Calculated properties

PBEsol run on TaPt4Zn3 (No. 123), Pt_Zn^{×} (site 2 of 2), 32-atom cell, chemical potentials of the pure elements finished: energy of formation = 1.06 eV
SevenNet-0 (machine-learned potential) run on Al5N4As (Cm), neutral Al vacancy (next to 3 N), 30-atom cell, from the pure elements finished: energy of formation = 3.63 eV
r²SCAN+D3(BJ) run on Ga5Al2As4Sb3 (P1), neutral Sb-on-Al antisite (next to 3 As and 1 Sb), 42-atom cell, from the pure elements (remark: doubtful: it includes the strain energy of another functional's geometry) finished: energy of formation = 2.21 eV
r2SCAN run on HfNbZn2 (No. 123), V_Hf^{×}, 32-atom cell, chemical potentials of the pure elements finished: energy of formation = 2.76 eV
r2SCAN run on HfNi11P (No. 12), V_Ni^{×} (next to 10 Ni), 26-atom cell, chemical potentials of the pure elements (remark: doubtful: the cells may be in different spin or electronic states, so their differences needn't come from the stated change) finished: energy of formation = 0.99 eV
LDA run on Mg3Zn3S2Te4 (No. 8), V_S^{×} (next to 1 Mg and 3 Zn), 36-atom cell, chemical potentials of the pure elements (remark: doubtful: it includes the strain energy of another functional's geometry) finished: energy of formation = 3.79 eV
LDA run on BaAgCuSb2 (No. 129), V_Sb^{×} (4-fold site), 30-atom cell, chemical potentials of the pure elements (remark: doubtful: it includes the strain energy of another functional's geometry) finished: energy of formation = 1.49 eV
HSE06 run on LaNiSiN (No. 129), Si_Ni^{×}, 32-atom cell, chemical potentials of the pure elements (remark: doubtful: it includes the strain energy of another functional's geometry) finished: energy of formation = 0.33 eV
MS-B86bl run on Cs2LiPO4 (No. 36), V_Cs^{×} (7-fold site), 32-atom cell, chemical potentials of the pure elements (remark: doubtful: it includes the strain energy of another functional's geometry) finished: energy of formation = 3.60 eV
r2SCAN run on TaPd6Te (No. 123), V_Pd^{×} (next to 8 Pd, 2 Ta and 2 Te), 32-atom cell, chemical potentials of the pure elements finished: energy of formation = 1.38 eV
r²SCAN+rVV10 run on Sr3Sb2S4Te2 (No. 166), Te_i^{×}, 33-atom cell, chemical potentials of the pure elements (remark: doubtful: it includes the strain energy of another functional's geometry) finished: energy of formation = 2.12 eV
r2SCAN run on Sr3Pt4Ga7 (No. 2), V_Ga^{×} (5-fold site), 28-atom cell, chemical potentials of the pure elements finished: energy of formation = 1.24 eV
PBEsol run on V2Mo7 (No. 164), N_i^{×}, in the molybdenum-rich limit, using a cell of 36 atoms (remark: doubtful) finished: energy of formation = -0.48 eV
r2SCAN run on BaPtZn (P63/mmc), neutral Pt vacancy, 36-atom cell, from the pure elements finished: energy of formation = 1.92 eV
PET-OMat-S (machine-learned potential) run on silver indium disulfide (No. 160), V_S^{×} (6-fold site), 28-atom cell, chemical potentials of the pure elements finished: energy of formation = 1.39 eV
PBEsol run on GeSiO4 (P-421m), neutral Si vacancy, 24-atom cell, from the pure elements finished: energy of formation = 14.34 eV
rev-vdW-DF2 run on PdCuZn2 (No. 123), Cu_Zn^{×}, 32-atom cell, chemical potentials of the pure elements (remark: doubtful: it includes the strain energy of another functional's geometry) finished: energy of formation = 0.23 eV
r2SCAN run on SrPt2O6 (No. 162), V_Pt^{×}, 27-atom cell, chemical potentials of the pure elements finished: energy of formation = 7.02 eV
LDA run on Nb2MoGa2 (P4/mbm), neutral H interstitial, 30-atom cell, from the pure elements (remark: doubtful: it includes the strain energy of another functional's geometry) finished: energy of formation = -0.79 eV
AM05 run on MgZn6Te7 (No. 160), Te_Zn^{×} (site 6 of 6), 42-atom cell, chemical potentials of the pure elements (remark: doubtful: it includes the strain energy of another functional's geometry) finished: energy of formation = 2.56 eV
r2SCAN run on FeCoNi4S8 (No. 119), V_S^{×} (next to 1 Co and 3 Ni), 28-atom cell, chemical potentials of the pure elements finished: energy of formation = 2.36 eV
PBEsol run on InGaN2 (No. 38), V_Ga^{×} (site 1 of 2), 32-atom cell, chemical potentials of the pure elements finished: energy of formation = 7.22 eV
PBEsol run on Ba2Mg6Ge3 (No. 157), V_Ba^{×}, 33-atom cell, chemical potentials of the pure elements finished: energy of formation = 2.95 eV
rSCAN run on Z phase (NbCrN), B_i^{×}, 24-atom cell, chemical potentials of the pure elements (remark: doubtful: it includes the strain energy of another functional's geometry) finished: energy of formation = 1.74 eV
r2SCAN run on YPtSi (No. 62), Y_i^{×}, 24-atom cell, chemical potentials of the pure elements finished: energy of formation = 4.94 eV
r2SCAN run on VCo8 (No. 139), H_i^{×}, in the vanadium-rich limit, using a cell of 27 atoms (remark: doubtful) finished: energy of formation = 0.26 eV
LDA run on MgZrGa2 (No. 123), N_i^{×}, 32-atom cell, chemical potentials of the pure elements (remark: doubtful: it includes the strain energy of another functional's geometry) finished: energy of formation = -1.36 eV
PET-OMat-S (machine-learned potential) run on MgCd2ZnO4 (No. 8), V_Zn^{×} (site 1 of 2), 32-atom cell, chemical potentials of the pure elements finished: energy of formation = 5.29 eV
r²SCAN-L run on TiTa2NbC4 (P4/mmm), neutral Ta-on-Nb antisite, 32-atom cell, from the pure elements (remark: doubtful: it includes the strain energy of another functional's geometry) finished: energy of formation = -0.07 eV
PET-OMAD-S (machine-learned potential) run on Sr3Ag2Ga7 (No. 12), Ag_Ga^{×} (site 1 of 3), 36-atom cell, chemical potentials of the pure elements finished: energy of formation = 0.29 eV
PET-OMat-S (machine-learned potential) run on Pb8S5Se3 (No. 25), V_Se^{×} (site 1 of 3), 32-atom cell, chemical potentials of the pure elements finished: energy of formation = 2.12 eV
PBEsol run on SrYGa (No. 129), V_Y^{×}, 24-atom cell, chemical potentials of the pure elements finished: energy of formation = 2.02 eV